Formula	Symmetry	Case	Functional	Remark	Substitution energy [eV]
MgAg2SnTe4	I-4	Si substituting for Sn, 1 in 5	SCAN+rVV10	doubtful: it includes the strain energy of another functional's geometry	0.3
M-TaGdO4	-	Hf on the Gd site, substituted fraction x = 1/4	r²SCAN	-	2.2
Ta3Ru	P4/mmm	Au substituting for Ru, 1 in 8	GGA-PBEsol	-	1.5
beta-InSe	-	Nb on the Se site, substituted fraction x = 1/16	r²SCAN+rVV10	-	4.6
NiSeS	P213	Co substituting for Ni, 1 in 8	GGA-PBEsol	-	-0.4
Ti2TeSe6	-	Sb on the Te site in a sheet, substituted fraction x = 1/5	r²SCAN+D3(BJ)	doubtful: it includes the strain energy of another functional's geometry	-0.6
LiI	Fm-3m	S substituting for I, 1 in 27	r²SCAN	-	2.1
Ir5FeSc2B2	P4/mbm	Ga on the B site, substituted fraction x = 1/8	r²SCAN	-	1.8
Ba2Pd4AuSn3	C222	Al substituting for Sn (5-fold site), 1 in 9	r²SCAN	-	0.0
Cu2Co3	Cm	Zn on the Cu site (next to 10 Co and 2 Cu), substituted fraction x = 1/12	GGA-PBEsol	-	-0.3
FrTe	Pbam	Sb on the Te site, substituted fraction x = 1/16	r²SCAN	-	1.4
Sn6Rh4La	I-42m	Pb on the Sn site (site 1 of 2), substituted fraction x = 1/18	rev-vdW-DF2	doubtful: it includes the strain energy of another functional's geometry	0.7